Calculated properties

With transition-state theory on r2SCAN+rVV10, we obtain for the reaction Ga-O-H* + GaMe3 → Ga-O-GaMe2* + CH4 (next cycle's ligand exchange; following O-H* + GaMe3 → O-GaMe2* + CH4 and then O-GaMe2* + H2O → O-GaMe(OH)* + CH4 and then O-GaMe(OH)* + H2O → O-Ga(OH)2* + CH4; the grafted Ga is bonded to one O and one OH of the surface) on α-cristobalite SiO2(101) with 4.9 single silanols per nm² (1.63 nm² cell) (remark: this method missed its lab check on barriers; a higher saddle may lie on the way; a lower path may exist; the starting surface has a lower form) a log_10 r for barrier crossing from the gas phase (r in s⁻¹ per unoccupied site, p = 1 Torr, T = 100 °C) of 0.7, a log_10 r for barrier crossing from the gas phase (r in s⁻¹ per unoccupied site, p = 1 Torr, T = 200 °C) of 0.8, a log_10 r for barrier crossing from the gas phase (r in s⁻¹ per unoccupied site, p = 1 Torr, T = 300 °C) of 0.8, a log_10 r for barrier crossing from the gas phase (r in s⁻¹ per unoccupied site, p = 1 Torr, T = 400 °C) of 0.9, a log10 surface reaction rate constant (s⁻¹, from the adsorbed state, 100 °C) of 1.0 and a log10 surface reaction rate constant (s⁻¹, from the adsorbed state, 200 °C) of 3.7. Calculations on the etch step (*Ge)GeH(OH)2 + H2O(g) → *GeH + GeH(OH)3(g) (H2O breaking the last Ge-Ge back bond) on Ge(111):H (1 H per top Ge) (1.25 nm² cell) with transition-state theory on r2SCAN+rVV10 (remark: this method missed its lab check on barriers) yield a common logarithm of the rate in s⁻¹ per empty site for crossing the barrier from the gas at 1 Torr and 25 °C of -17.4, a common logarithm of the rate in s⁻¹ per empty site for crossing the barrier from the gas at 1 Torr and 250 °C of -8.9, a common logarithm of the rate in s⁻¹ per empty site for crossing the barrier from the gas at 1 Torr and 600 °C of -4.3, a log10 of the elementary-step rate constant in s⁻¹ from the adsorbed state at T = 25 °C of -13.9, a log10 of the elementary-step rate constant in s⁻¹ from the adsorbed state at T = 250 °C of -2.5 and a log10 of the elementary-step rate constant in s⁻¹ from the adsorbed state at T = 600 °C of 3.5.